Calculations on Re replacing Mo (Re$_{Mo}$) (site 3 of 3) in ordered W$_{0.25}$Mo$_{0.75}$S$_2$ (Pmm2) (1/6 substitution) with LDA (remark: doubtful: it includes the strain energy of another functional's geometry) yield a substitution energy E$_{sub}$ of 1.89 eV.
With PBE+D3, we obtain for In replacing Hg (In$_{Hg}$) (next to 4 Te) in Cd$_2$Hg$_2$SeTe$_3$ (R3m) (1/8 substitution) (remark: doubtful: it includes the strain energy of another functional's geometry) a substitution energy E$_{sub}$ of -0.41 eV.
Calculations on Li replacing Cd (Li$_{Cd}$) in CdGe$_2$SiTe$_5$ (P3m1) (1/4 substitution) with rev-vdW-DF2 yield a substitution energy E$_{sub}$ of -0.64 eV.
With MACE-MPA-0 (machine-learned potential), we obtain for Zn replacing Al (Zn$_{Al}$) (next to 8 Al and 4 Ti) in TiGaAl (I$\bar{4}$m2) (1/8 substitution) a substitution energy E$_{sub}$ of 0.16 eV.
With revPBE, we obtain for Ge replacing Sn (Ge$_{Sn}$) in chalcopyrite BeSnAs$_2$ (1/8 substitution) a substitution energy E$_{sub}$ of 0.15 eV.
With GGA-PBEsol, we obtain for Fe replacing Zn (Fe$_{Zn}$) in ordered Mg$_{0.5}$Zn$_{0.5}$O (Pmn2$_1$) (doped at 1 in 8, biaxially strained by +1% in the (001) plane (tetragonal {100})) a substitution energy E$_{sub}$ of 1.49 eV.
Calculations on N replacing O (N$_{O}$) (next to 2 Ta) in TaNbO$_5$ (Pm) (1/20 substitution) with r²SCAN (remark: doubtful: it includes the strain energy of another functional's geometry) yield a substitution energy E$_{sub}$ of 5.30 eV.
With PET-MAD-S 1.6 (machine-learned potential), we obtain for Ge replacing Si (Ge$_{Si}$) in zinc silicon nitride (R3m) (1/7 substitution) a substitution energy E$_{sub}$ of 1.99 eV.
With PET-OMAD-S (machine-learned potential), we obtain for P replacing Si (P$_{Si}$) (site 6 of 8) in ordered Ge$_{0.2}$Si$_{0.8}$ (Cm) (1/24 substitution) a substitution energy E$_{sub}$ of 0.20 eV.
Calculations on Ta substituting for Mo (site 1 of 3) in WMo3Se8 (Pmm2) (1 in 6) with WC (remark: doubtful: it includes the strain energy of another functional's geometry) yield a substitution energy E$_{sub}$ of -0.33 eV.
With r²SCAN, we obtain for In replacing Si (In$_{Si}$) (site 1 of 2) in HfTiSi$_2$C$_4$ (P3m1) (1/8 substitution) (remark: doubtful: it includes the strain energy of another functional's geometry) a substitution energy E$_{sub}$ of 2.74 eV.
With LDA, we obtain for Si substituting for C in C (Fd-3m) (1 in 54) (remark: doubtful: it includes the strain energy of another functional's geometry) a substitution energy E$_{sub}$ of 4.22 eV.